First-principles data

crystal  system  functional  remark  result
amorphous gallium zinc oxide with an atomic Ga:Zn ratio of 5:1  O atom (neighbours Ga at 1.83 Å (which has 4 O), Ga at 1.87 Å (5 O), Ga at 1.93 Å (5 O); 2.48 Å from the defect) at an O vacancy holding two H (charge 0; as two H on metals; the missing O was bonded to 3 Ga; nearest metals Ga at 1.9 Å, Ga at 2.1 Å, Ga at 2.6 Å, Ga at 3.0 Å and Ga at 3.4 Å)  r²SCAN  such values missed their lab check; a learned potential made the glass  ¹⁷O QCC (C_Q) 5.76 MHz; quadrupole asymmetry parameter η 0.30
amorphous indium gallium oxide with an atomic In:Ga ratio of 1:1  O atom (bonded to 1 In and 2 Ga at 1.79 to 2.16 Å), melt-quench model no. 8, without defects  HSE06 on r2SCAN geometries  such values missed their lab check; a learned potential made the glass  ¹⁷O QCC (C_Q) 6.01 MHz
amorphous In-Ga-Zn oxide (In:Ga:Zn = 3:2:1)  O atom (bonded to 1 In, 1 Ga and 1 Zn; 2.92 Å from the defect) at an O vacancy holding one H (charge -1; as H on metal; the missing O was bonded to 2 In and 2 Ga; nearest metals Ga at 1.7 Å, Ga at 1.9 Å, In at 2.9 Å, In at 3.4 Å and In at 3.4 Å)  LAK on r2SCAN geometries  such values missed their lab check; a learned potential made the glass; it may ionize in a larger cell; metals trap two of the electrons, and in HSE06 such forms are almost never as stable as charge +1; includes a lasting rearrangement of the glass  ¹⁷O QCC (C_Q) 3.72 MHz
amorphous indium zinc oxide with an atomic In:Zn ratio of 2:1  O atom (bonded to 1 In and 2 Zn; 2.97 Å from the defect) at interstitial H (charge -1; as H on metal; nearest metals In at 1.8 Å, In at 1.9 Å, Zn at 2.9 Å, In at 3.0 Å and In at 3.2 Å)  HSE06 on r2SCAN geometries  such values missed their lab check; a learned potential made the glass; usually not the lowest form at this charge  ¹⁷O QCC (C_Q) 4.82 MHz